First-principles data

When the gas-phase dissociative ionization e⁻ + Si(NH2)(NMe2)2 → Si(NH2)(NMe2)⁺ + NMe2 + 2 e⁻ is calculated with r2SCAN-D4//ωB97X-D3(BJ) (remark: not checked against measurements), the thermochemical reaction threshold ΔE(0 K) is 9.53 eV.
When the gas-phase dissociative electron attachment e⁻ + NHtBu → NtBu⁻ + H (parent molecule: tert-butylaminyl radical) is calculated with r2SCAN-D4//ωB97X-D3(BJ) (remark: not checked against measurements), the thermochemical reaction threshold ΔE(0 K) is 3.29 eV.
When the process AuS(g) + e⁻ → Au⁺(g) + S(g) + 2e⁻ is calculated with B2GP-PLYP-D3(BJ)//ωB97X-D3(BJ) (remark: not checked against measurements; includes a large, rough spin-orbit shift), the thermochemical reaction threshold ΔE(0 K) is 11.89 eV.
When the gas-phase dissociative ionization e⁻ + BH3(thf) → BH2(thf) + H⁺ + 2 e⁻ (thf: tetrahydrofuran) is calculated with B2GP-PLYP-D3(BJ)//ωB97X-D3(BJ) (remark: not checked against measurements), the thermochemical reaction threshold ΔE(0 K) is 17.82 eV.
When the dissociation of an isolated CClBr3 molecule into CBr3 and Cl⁻ upon capture of a free electron is calculated with ωB97M-V//ωB97X-D3(BJ) (remark: not checked against measurements), the thermochemical reaction threshold ΔE(0 K) is -0.64 eV.
We ran r2SCAN-D4//ωB97X-D3(BJ) on the gas-phase dissociative electron attachment e⁻ + GaMe2(CH2SiMe3) → GaMe2 + CH2SiMe3⁻ (remark: not checked against measurements) and found that its thermochemical reaction threshold ΔE(0 K) is 2.38 eV.
We ran r2SCAN-D4//ωB97X-D3(BJ) on the gas-phase ion-pair formation e⁻ + AsMe2(NHMe) → AsMe2⁻ + NHMe⁺ (rearranged) + e⁻ (remark: not checked against measurements) and found that its thermochemical reaction threshold ΔE(0 K) is 8.04 eV.
We ran ωB97M-V//ωB97X-D3(BJ) on the dissociative attachment process e + MoH2F2 → F + MoH2F⁻ in the gas phase (remark: not checked against measurements; a ground state's spin is unsure) and found that its thermochemical reaction threshold ΔE(0 K) is 3.95 eV.
We ran r2SCAN-D4//ωB97X-D3(BJ) on the dissociative attachment process e + WClBr3 → Cl + WBr3⁻ in the gas phase (remark: not checked against measurements) and found that its thermochemical reaction threshold ΔE(0 K) is 2.13 eV.
We ran PBE0-D3(BJ)//ωB97X-D3(BJ) on the gas-phase dissociative ionization e⁻ + SiH2FBr → SiH2F + Br⁺ + 2 e⁻ (remark: not checked against measurements) and found that its thermochemical reaction threshold ΔE(0 K) is 15.81 eV.
When the gas-phase ion-pair formation e⁻ + TaCl4(SMe) → TaCl4⁺ + SMe⁻ + e⁻ is calculated with ωB97M-V//ωB97X-D3(BJ) (remark: not checked against measurements), the thermochemical reaction threshold ΔE(0 K) is 8.06 eV.
When the gas-phase ion-pair formation e⁻ + Co(SiH3)(CO)2 → Co(SiH3)(CO)⁻ + CO⁺ + e⁻ is calculated with CCSD(T)//ωB97X-D3(BJ) (remark: not checked against measurements; a ground state's spin is unsure), the thermochemical reaction threshold ΔE(0 K) is 13.21 eV.
We ran ωB97M-V//ωB97X-D3(BJ) on the gas-phase dissociative ionization e⁻ + Cu(OH)(dmap) → Cu(OH) + dmap⁺ (rearranged) + 2 e⁻ (dmap: 1-dimethylamino-2-propoxo) (remark: not checked against measurements) and found that its thermochemical reaction threshold ΔE(0 K) is 8.03 eV.
When the dissociative attachment process e + AsF5 → F + AsF4⁻ in the gas phase is calculated with r2SCAN-D4//ωB97X-D3(BJ) (remark: not checked against measurements), the thermochemical reaction threshold ΔE(0 K) is -0.01 eV.
We ran r2SCAN-D4//ωB97X-D3(BJ) on the gas-phase dissociative ionization e⁻ + Ir(chd) → Ir⁺ + chd + 2 e⁻ (chd: 1,3-cyclohexadiene) (remark: not checked against measurements; includes a large, rough spin-orbit shift; a ground state's spin is unsure) and found that its thermochemical reaction threshold ΔE(0 K) is 11.49 eV.
When the dissociative attachment process e + InO2 → O + InO⁻ in the gas phase is calculated with r2SCAN-D4//ωB97X-D3(BJ) (remark: not checked against measurements), the thermochemical reaction threshold ΔE(0 K) is 0.53 eV.
When the gas-phase dissociative ionization e⁻ + CHF2CH2 → CH2=CF2 + H⁺ + 2 e⁻ (parent molecule: 2,2-difluoroethyl radical) is calculated with r2SCAN-D4//ωB97X-D3(BJ) (remark: not checked against measurements), the thermochemical reaction threshold ΔE(0 K) is 15.25 eV.
When the gas-phase ion-pair formation e⁻ + SiH3(iPr-amd) → SiH3⁻ + iPr-amd⁺ (rearranged) + e⁻ (iPr-amd: N,N'-diisopropylacetamidinato) is calculated with PBE0-D3(BJ)//ωB97X-D3(BJ) (remark: not checked against measurements), the thermochemical reaction threshold ΔE(0 K) is 7.98 eV.
When the CO⁺ + AgCl + 2e⁻ fragmentation channel of gas-phase AgCl(CO) under electron impact is calculated with CCSD(T)//ωB97X-D3(BJ) (remark: not checked against measurements), the thermochemical reaction threshold ΔE(0 K) is 15.12 eV.
When the gas-phase ion-pair formation e⁻ + ReO3F → ReO2F⁺ + O⁻ + e⁻ is calculated with r2SCAN-D4//ωB97X-D3(BJ) (remark: not checked against measurements), the thermochemical reaction threshold ΔE(0 K) is 14.83 eV.
We ran ωB97M-V//ωB97X-D3(BJ) on the ion-pair process e⁻ + GaH(OH2) → [GaH]⁻ + [H2O]⁺ + e⁻ (gas phase) (remark: not checked against measurements) and found that its thermochemical reaction threshold ΔE(0 K) is 12.68 eV.
We ran ωB97M-V//ωB97X-D3(BJ) on the polar dissociation of an isolated BF(NH2)2 molecule to BF(NH2)⁺ and NH2⁻ by electron impact (remark: not checked against measurements) and found that its thermochemical reaction threshold ΔE(0 K) is 12.00 eV.
We ran PBE0-D3(BJ)//ωB97X-D3(BJ) on electron-impact cracking of MoCl4(NH2) gas to MoCl3(NH2)⁺ + Cl + 2e⁻ (remark: not checked against measurements) and found that its thermochemical reaction threshold ΔE(0 K) is 10.47 eV.
When the reaction GeH(SiH3)(g) + e⁻ → GeH⁻(g) + SiH3(g) is calculated with CCSD(T)//ωB97X-D3(BJ) (remark: not checked against measurements), the thermochemical reaction threshold ΔE(0 K) is 1.25 eV.